GGA-PBEsol gives Na3SiTe3 (C2/m) a mean electronic relative permittivity of 6.625, a long-wavelength refractive index (mean over directions) of 2.574 and a lowest optical phonon at the zone centre (negative if imaginary) of -25.35 cm⁻¹. rev-vdW-DF2 predicts that AsTe2 (C2/m) (-1% uniaxial strain along [100]) has an energy relative to the unstrained cell of 0.489 meV/atom and a uniaxial stress, positive in tension of -0.505 GPa. vdW-DF2 predicts that Cu2Ni2Ir (Imm2, No. 44) has a density of states within about 0.2 eV of the Fermi level of 1.363 states/eV per atom and a largest spin moment on one atom of 0.001 μB. WC predicts that Ga3In2As2Sb3 (R3m, No. 160) (+1.6% equibiaxial strain in (0001)) has a theoretical band gap of 0.00 eV. HSE predicts that Ga2Co3B2 (Cmmm, No. 65) has a volume of 9.6 Å³/atom. r²SCAN predicts that PbMn4Sc4Si3 (I4mm, No. 107) (nonmagnetic calculation) (remark: doubtful: it includes the strain energy of another functional's geometry) has an energy relative to the ferromagnetic start of 574.9 meV per Mn atom. evGW0@r2SCAN predicts that KSbI4 (C2/m, No. 12) (+0.75% equibiaxial strain in (100)) has a theoretical smallest direct gap of 2.938 eV. MS-B86bl predicts that Ta5VPt2 (P-4m2) has a density of states within about 0.2 eV of the Fermi level of 1.002 states/eV per atom, a spin polarisation near the Fermi level of 25.15 % and a largest spin moment on one atom of 1.100 μB. TPSSh gives Cs2UO2Br4 (cesium uranyl bromide) (C2/m, No. 12) a theoretical smallest direct gap of 2.833 eV. r²SCAN gives RhCoZrMg (P-42m, No. 111) a density of states within about 0.4 eV of the Fermi level of 0.379 states/eV per atom, a shear modulus (Hill average) of 66.27 GPa, a Young's modulus (Hill average) of 172.7 GPa, an elastic constant C11 of 219.6 GPa, an elastic constant C12 of 133.0 GPa and an elastic constant C13 of 92.63 GPa. SCAN gives Li2CaNb2O7 (I4/mmm) a theoretical band gap of 1.86 eV. MACE-MPA-0 (machine-learned potential) predicts that AgAlO2 (I-42d) has an energy of formation of -2.02 eV/atom. optB88-vdW predicts that Sr3SnS (Pm-3m) has a volume of 35.7 Å³/atom. PET-OMat-S (machine-learned potential) predicts that Sr2Si3 (Cmcm, No. 63) (-1.2% equibiaxial strain in (001)) has an energy relative to the unstrained cell of 1.351 meV/atom and a mean in-plane stress, positive in tension of -0.729 GPa. MACE-MPA-0 (machine-learned potential) gives BeCu2GeSe4 (Ama2) a bulk modulus of 57 GPa. SOGGA gives ZnNi8 (I4/mmm, No. 139) (+2% uniaxial strain parallel to [110]) a density of states within about 0.2 eV of the Fermi level of 1.583 states/eV per atom, a spin polarisation near the Fermi level of -69.78 % and a largest spin moment on one atom of 0.500 μB. r²SCAN gives Cd4CsN2As (P4/mmm, No. 123) a volume of 22.6 Å³/atom. optB88-vdW predicts that Mn4WTi5 (P4/mmm, No. 123) (remark: doubtful: it includes the strain energy of another functional's geometry) has an energy of formation of -0.23 eV/atom. GGA-PBEsol predicts that Ni4Pt2Mn (C2/m, No. 12) has a theoretical band gap of 0.00 eV. DFT-LDA predicts that Al9Cu4Ni2 (P-3m1, No. 164) has a density of states within about 0.4 eV of the Fermi level of 0.241 states/eV per atom. PBEsol+U predicts that Zn2P2O7 (zinc diphosphate) (P2_1/c, No. 14) has a theoretical band gap of 4.19 eV. HSE predicts that MnK2GeF6 (R-3, No. 148) (+2% equibiaxial strain in (0001)) has a strain normal to the (0001) plane of -2.099 %. HSEsol gives NiPt7 (Fm-3m, No. 225) (remark: doubtful: the run may have ended in a false, metastable or unconverged electronic or spin state) a volume of 14.4 Å³/atom. SevenNet-l3i5 (machine-learned potential) gives Al5Rh2Ti (Cm, No. 8) a bulk modulus of 122 GPa.